First-principles data

crystal & system & method & remark & result \\
\hline
phenol adsorbed on α-quartz SiO2(0001) with 9.7 geminal silanols per nm² & molecularly adsorbed at 0.70 per nm² & rev-vdW-DF2//r2SCAN+rVV10 & the same calculation in r2SCAN+rVV10 missed its lab check & adsorption energy (negative if bound) -0.62 eV \\
native copper oxide modeled as Cu₂O(100) with 5.6 bridging OH nm⁻² & reaction O-[C6H11]* + HfCl4 → O-HfCl3* + [C6H11]Cl at a full inhibitor layer of 3-hexyne (bound by hexyne + H* → C6H11*; 2.8 per nm²), less one molecule per cell,, surface cell area 1.43 nm², p = 10 Pa & transition-state theory on optB88-vdW//r2SCAN+rVV10 & not checked against measurements; a higher saddle may lie on the way; a surface atom is drawn up, over an unknown barrier; an unconfirmed saddle; other bonds change too; with estimated vibrations & log10 of the rate constant of the reaction from the adsorbed state in s⁻¹ (250 °C) -19.1 \\
solid Sc(C8H17N2)3 (C8H17N2 has SMILES CC[N-]C(C)=NC(C)(C)C) & molecular crystal, P21/c symmetry, primitive-cell Z = 4, hypothetical structure with the Gd analogue as template & r2SCAN-D4//rev-vdW-DF2 & the same calculation in rev-vdW-DF2 missed its lab check on differences between like compounds & static sublimation energy (no vibrations) 125.5 kJ/mol; sublimation enthalpy at 298 K (estimated as the static energy minus 2RT) 120.5 kJ/mol; D4 dispersion part of the static sublimation energy 96.0 kJ/mol \\
gas-phase reaction Ti(iBu)(NMe2)3 → Ti(NMe2)3 + iBu & - & a collision-limit estimate on r2SCAN-D4//PBE0-D3(BJ) & not checked against measurements & log10 of an upper bound on the high-pressure rate constant in s⁻¹ (200 °C) -7.3; log10 of an upper bound on the high-pressure rate constant in s⁻¹ (300 °C) -2.4; log10 of an upper bound on the high-pressure rate constant in s⁻¹ (400 °C) 1.0 \\
amorphous InGaZnO4 of low density (5.53 g/cm³) & O atom (neighbours In at 2.07 Å (which has 4 O), Zn at 2.21 Å (5 O), In at 2.27 Å (5 O), In at 2.30 Å (4 O); 2.76 Å from the defect) at an O vacancy (charge +1; the missing O was bonded to 1 In, 1 Ga and 1 Zn; nearest metals In at 2.3 Å, Zn at 2.3 Å, Ga at 2.6 Å, Zn at 3.2 Å and Zn at 3.4 Å) & HSE06 on r2SCAN geometries & not checked against measurements; a learned potential made the glass; it may ionize in a larger cell & isotropic ¹⁷O hyperfine coupling -106 MHz; principal ¹⁷O hyperfine value (smallest in size) -93.0 MHz; principal ¹⁷O hyperfine value (middle in size) -93.0 MHz; principal ¹⁷O hyperfine value (largest in size) -133 MHz \\
the gas-phase ion-pair formation e⁻ + ZnH(OEt) → ZnH⁻ + OEt⁺ (rearranged) + e⁻ & - & CCSD(T)//ωB97X-D3(BJ) & not checked against measurements & thermochemical threshold energy at 0 K 9.40 eV \\
gas-phase reaction Mo(PF3)6 → Mo(PF3)5 + PF3 & - & a collision-limit estimate on ωB97M(2)//PBE0-D3(BJ) & not checked against measurements & log10 of an upper bound on the high-pressure rate constant in s⁻¹ (200 °C) -0.4; log10 of an upper bound on the high-pressure rate constant in s⁻¹ (300 °C) 3.3; log10 of an upper bound on the high-pressure rate constant in s⁻¹ (400 °C) 5.9 \\
Cu(111) (clean surface) & reaction Hf(OiPr)4 → Hf(OiPr)3* + OiPr* (Hf(OiPr)4 = tetraisopropoxohafnium) at a full inhibitor layer of aniline (bound by aniline → C6H6N* + ½ H2; 5.4 per nm²), less one molecule per cell,, surface cell area 1.48 nm², p = 10 Pa & transition-state theory on r2SCAN+rVV10 & not checked against measurements; from a constrained structure, not a true saddle; with estimated vibrations & log10 of the prefactor of the reaction from the adsorbed state in s⁻¹ (250 °C) 11.9; log10 of the rate constant of the reaction from the adsorbed state in s⁻¹ (250 °C) -21.5 \\
gas-phase dissociation Co(MeCp)⁻ → Co + MeCp⁻ & - & ωB97M-V//ωB97X-D3(BJ) & not checked against measurements; unsure, as CCSD(T) disagrees & dissociation energy at 0 K 1.96 eV \\
amorphous multicomponent oxide with In, Ga and Zn cations in a mole ratio of 1:1:4 & O atom (of a hydroxyl; neighbours In at 2.27 Å (which has 6 O), In at 2.32 Å (6 O), In at 2.44 Å (5 O); H at 1.004 Å; 1.0 Å from the defect) at interstitial H (charge -1; as a hydroxyl; nearest metals Ga at 2.5 Å, In at 2.5 Å, In at 2.6 Å, In at 2.7 Å and Zn at 2.8 Å) & HSE06 ΔSCF on r2SCAN geometries & a learned potential made the glass; it may ionize in a larger cell; metals trap two of the electrons, and in HSE06 such forms are almost never as stable as charge +1; includes a lasting rearrangement of the glass; without the cell's charged background, about 0.2 eV higher per unit of positive charge & core-level O 1s binding-energy shift (relative to its element's mean in the defect-free film) 0.46 eV \\
single Ir adatom on 4H-SiC(0001), with one H on each top Si atom & - & rev-vdW-DF2 & the same calculation in r2SCAN+rVV10 missed its lab check on barriers; the adatom is metastable, as it's lower once it enters or rearranges the surface; it may sink or react before it hops; it has partly or wholly broken a bond of the surface & hopping diffusion barrier in the easiest direction 0.274 eV \\
substitutional nitrogen impurity (N_O) in an amorphous oxide of Ga and Zn in the atomic ratio 2:1 & in place of an O atom that had three Ga neighbors at 1.87, 1.90 and 1.94 Å, Fermi level at the bottom of the conduction band, with 1/2 N₂ and 1/2 O₂ as references & DFT-HSE06 & a learned potential made the glass; not checked against measurements, and a related check on crystals missed; one site in one model & formation energy (charge +1) 6.38 eV; formation energy (charge -1) 2.81 eV \\